Within r²SCAN+rVV10, the band of the antisymmetric As-H stretch of AsH2 bonded to Ge (one mode per cell) at the reacting site after the step AsH3(g) + H* → AsH2* + H2(g) (at a surface Ge atom) on H-terminated Ge(111) (simulation cell of 1.2 nm²) (remark: the product may have lower forms) is found to have a harmonic frequency of 2164 cm⁻¹, a Morse-estimated fundamental ν01 of 2086 cm⁻¹ and a harmonic frequency of the deuterated isotopologue (D replacing H) of 1541 cm⁻¹. an isolated pair of neutral Sr and Sn atoms (lowest electronic state found) was studied in scalar-relativistic r²SCAN, where its highest occupied one-electron energy level at an internuclear separation of 0.7 Å equals -3.10 eV, its highest occupied one-electron energy level at an internuclear separation of 0.8 Å equals -3.84 eV, its highest occupied one-electron energy level at an internuclear separation of 0.9 Å equals -3.86 eV, its highest occupied one-electron energy level at an internuclear separation of 1 Å equals -3.87 eV, its highest occupied one-electron energy level at an internuclear separation of 1.1 Å equals -3.84 eV and its highest occupied one-electron energy level at an internuclear separation of 1.2 Å equals -3.77 eV. Within GGA-PBEsol, anatase TiO2 with 1 Ti replaced by Hf in a supercell of 8 formula units (film with 0% equibiaxial strain in the (001) plane, P-42m symmetry, ideal anatase axes ordered a ≤ b, monodomain, cell fully clamped, 0 K) (remark: the same calculation in r2SCAN+rVV10 missed its lab check) is found to have an orientationally averaged static dielectric constant of 65.9, a static dielectric constant perpendicular to the film of 26.6, an εs along a of 85.5, a static permittivity εb of 85.5 and an εc(0) of 26.6. Within r²SCAN+rVV10 with PBEsol's Born charges and ε∞, rutile TiO2 ((111) film at -3% biaxial strain, space group Cm, the ideal rutile cell's axes a ≤ b, single domain at 0 K and fixed strain) (remark: this method missed its lab check; functionals disagree over twofold along one direction; functionals disagree on how polar it is; the cell is polar, so this may be a frozen ferroelectric's response; undoped rutile TiO2 comes out much too soft) is found to have an orientationally averaged static dielectric constant of 264, a static dielectric constant perpendicular to the film of 550, an εs along a of 256, a static permittivity εb of 256 and an εc(0) of 281. Within r²SCAN+rVV10, a short-circuited HfN(111)/GaN(0001)/HfN(111) capacitor with a wurtzite film and N-terminated electrodes (tFE = 8 cation layers, HfN (rock salt) strained to the FE, abrupt interfaces, single domain) (remark: not checked against measurements; an electrode reconstructed; sensitive to the k-mesh; a band edge is near the Fermi level in r2SCAN+rVV10, so carriers may spill into the film) is found to have an electric displacement at the centre of the film of 135.9 μC/cm². gaseous Se(vinyl)Cl (name: chloro(vinyl)selenium) was studied in binary-encounter-Bethe (BEB) theory on Hartree-Fock orbitals with an ωB97M-V threshold (remark: not checked against measurements), where its electron-impact ionisation rate coefficient for Maxwellian electrons at kT = 2 eV equals 4.7e-16 m³/s, its electron-impact ionisation rate coefficient for Maxwellian electrons at kT = 3 eV equals 3.2e-15 m³/s, its electron-impact ionisation rate coefficient for Maxwellian electrons at kT = 5 eV equals 1.9e-14 m³/s and its electron-impact ionisation rate coefficient for Maxwellian electrons at kT = 10 eV equals 8.9e-14 m³/s. N in place of one Al atom 4.2 Å below the Al/Ni-terminated NiAl(110) surface (N relaxes off the site) was studied in BEEF-vdW on rescaled rev-vdW-DF2 geometries (remark: the same calculation in rev-vdW-DF2 missed its lab check on pure metals), where its ΔE_sub (N from NH3(g) − 3/2 H2(g), Al to Al(s)) equals 4.44 eV. Cr on Hf's site in monoclinic HfO2 (P21/c) (net spin 1 μB at charge +1 and 2 μB at charge 0) was studied in DD-r²SCAN (remark: such values missed their lab check), where its ħΩ (charge +1, +1/0 configuration coordinate) equals 29 meV, its Franck–Condon shift dFC in charge state 0, from the geometry of charge state +1 equals 1.30 eV, its electron–phonon coupling strength (Huang–Rhys factor) in charge state 0, from the geometry of charge state +1 equals 39, its ħΩ (charge 0, +1/0 configuration coordinate) equals 29 meV and its emission FWHM at 0 K for electron capture in charge state +1 equals 0.56 eV. Within r²SCAN, an O atom (bonded to 1 In and 2 Zn; to 1 In and 3 Zn without the defect; 2.78 Å from the defect) at interstitial H (charge -1; as H on metal; nearest metals Zn at 1.7 Å, Zn at 1.8 Å, In at 2.6 Å, In at 2.9 Å and Ga at 3.0 Å) in amorphous In-Ga-Zn oxide (In:Ga:Zn = 5:1:6) (remark: not checked against measurements; a learned potential made the glass; usually not the lowest form at this charge; without the cell's charged background, about 0.2 eV higher per unit of positive charge; with the core hole its sign may differ) is found to have an initial-state ΔBE(O 1s) vs. the O mean in the defect-free film of -0.30 eV and an initial-state O 1s core-level shift (CLS) from the same atom's binding energy in the pristine structure of -0.28 eV. the formation of Zr(SiCl3)Cl3 from ZrCl4 and SiCl2 via gas-phase insertion was studied in PW6B95-D3(BJ)//ωB97X-D3(BJ) (remark: the same calculation in ωB97M-V missed its lab check on transition metals' reaction enthalpies; the bond is only partly broken in the product), where its ΔrH(298 K) equals -47.2 kJ/mol. Within unimolecular rate theory on r²SCAN-D4//PBE0-D3(BJ), gaseous ZnCl2 (10 Pa in 100 Pa of N2) (remark: the same calculation in ωB97M-V missed its lab check on main-group rates) is found to have a log10 of the upper limit to the total single-step unimolecular decomposition rate in s⁻¹ at 100 °C of -47.6, a log10 of the upper limit to the total single-step unimolecular decomposition rate in s⁻¹ at 200 °C of -35.3, a log10 of the upper limit to the total single-step unimolecular decomposition rate in s⁻¹ at 300 °C of -27.3 and a log10 of the upper limit to the total single-step unimolecular decomposition rate in s⁻¹ at 400 °C of -21.7. An N atom (in C6H18HfN3; bonded to 2 C and Hf; one of 2 alike) of reacted Hf(NMe2)4 (split into C6H18HfN3 (on Mo and O) and C2H6N (on Mo)) on Mo(110)-(2×1) with 0.5 ML of O in threefold hollow sites (adsorbate coverage of 0.89 per nm²) was studied in r²SCAN on r²SCAN+rVV10 geometries (remark: other products may be lower), where its ground-state partial charge on N from Bader analysis equals -1.30 e and its initial-state ΔBE(N 1s) range across like atoms (max − min) equals 0.10 eV. Within HSE06 on r²SCAN geometries, an O atom (bonded to 1 In, 1 Ga and 1 Zn; 3.61 Å from the defect) at interstitial H (charge +1; as a hydroxyl; nearest metals Ga at 2.3 Å, Zn at 2.4 Å, Ga at 2.8 Å, In at 3.1 Å and Zn at 3.2 Å) in non-crystalline In–Ga–Zn oxide with [In]:[Ga]:[Zn] = 4:2:3 (remark: such values missed their lab check; a learned potential made the glass; the sign means little, as η is near 1) is found to have a ¹⁷O NMR quadrupolar coupling parameter C_Q of 4.72 MHz. Within ωB97M-V/C-PCM//B3LYP-D4, Al-N cleavage by aqueous HO2⁻ (O-O bond preserved) in an Al(OH)2(H2O)-NHAl(OH)2(H2O) cluster representing AlN (plus 3 explicit H2O, etchant conc. 1 M, route beginning with attachment of the incoming group to the metal) (remark: this method missed its lab check; the metal has fewer neighbors than in many solids, so may react far more easily than its film; the metal may hold too few waters; ωB97M-V's barriers on metals are below measured ones; forms with a further bridge, which can be much lower, were left out) is found to have a free energy of activation ΔG_act (25 °C, max. rise from reactants or any prior minimum) of 59.9 kJ/mol and a log10 of the Eyring rate constant per bond (s⁻¹) at 25 °C and 1 M etchant of 2.3. P42/nmc tetragonal Hf0.5Zr0.5O2, Al on 6.25% of cation sites, compensating O vacancies on 1.56% of O sites (on a (001) polar-phase template at -3% epitaxial strain, in its own energetically favored orientation, one Hf15Zr15Al2O63 quasirandom configuration) was studied in r²SCAN (remark: the same calculation in r2SCAN+rVV10 missed its lab check; the tetragonal cell is distorted, and is tetragonal only on average), where its direction-averaged clamped-strain static permittivity equals 27.9, its out-of-plane static permittivity at constant strain, with the four-fold axis perpendicular to the film equals 18.2, its smallest principal value of εr^S (static) equals 18.2, its intermediate principal value of the clamped static dielectric tensor equals 29.2 and its largest principal static dielectric constant at fixed strain equals 36.3. tetragonal Hf0.5Zr0.5O2 in P42/nmc with Sc at 6.25% of the cation sites, compensating O vacancies at 1.56% and non-compensating O vacancies at 1.56% of the O sites (no applied stress, one SQS realization with cell contents Hf15Zr15Sc2O62) was studied in HSE (remark: not checked against measurements; the tetragonal cell is distorted, and is tetragonal only on average), where its calculated energy gap (counting any defect levels) equals 2.19 eV.